[PET-OMat-S (machine-learned potential)] LaIrZn (space group No. 187): ΔEf = -0.56 eV/atom
[GGA-PBEsol] ZrTaO4 (space group No. 14): ΔEf = -3.01 eV/atom
[DFT-LDA] Li2TlMnBr6 (space group P-1) (remark: doubtful: it includes the strain energy of another functional's geometry): ΔEf = -1.32 eV/atom
[DFT-LDA] HfSnS2Te2 (space group No. 10), two-dimensional structure, thickness 1 layer (remark: doubtful: it includes the strain energy of another functional's geometry): ΔEf = -0.63 eV/atom
[r²SCAN] Sc2Zr3Ni2 (space group C2/m): ΔEf = -0.26 eV/atom
[r2SCAN+SOC] Y2PtIn (space group No. 123): ΔEf = -0.95 eV/atom
[PET-OMat-S (machine-learned potential)] Hf5ZrFeSn2 (space group No. 38): ΔEf = -0.34 eV/atom
[r2SCAN+rVV10] In2SSe2 (space group No. 12), two-dimensional structure, thickness 1 layer: ΔEf = -0.64 eV/atom
[rMS-RPBEl] Y3NiCu2Al3 (space group No. 189) (remark: doubtful: it includes the strain energy of another functional's geometry): ΔEf = -0.52 eV/atom
[AM05] Co2Al5 (space group No. 194) (remark: doubtful: it includes the strain energy of another functional's geometry): ΔEf = -0.47 eV/atom [lab value: formation enthalpy -294 kJ/mol (ε)]
[PET-OMat-S (machine-learned potential)] Mn2Al5Cd7 (space group No. 5): ΔEf = 0.10 eV/atom
[HSE06+D3(BJ)] silicon(IV) selenide (SiSe2) (space group No. 14): ΔEf = -0.50 eV/atom [lab value: SiSe2 (phase not stated): formation enthalpy -177.6 kJ/mol, or -0.6136 eV/atom (single crystal, 298.15 K, fluorine combustion calorimetry)]
[N12] Au5Sn2Sb2 (space group No. 12) (remark: doubtful: it includes the strain energy of another functional's geometry): ΔEf = -0.02 eV/atom
[GGA-PBEsol] Au3Ag2Sn2 (space group No. 12): ΔEf = -0.07 eV/atom
[HSE] YInV2O8 (space group No. 119): ΔEf = -2.59 eV/atom
[SOGGA] Sr4ZnIn (space group No. 123) (remark: doubtful: it includes the strain energy of another functional's geometry): ΔEf = -0.18 eV/atom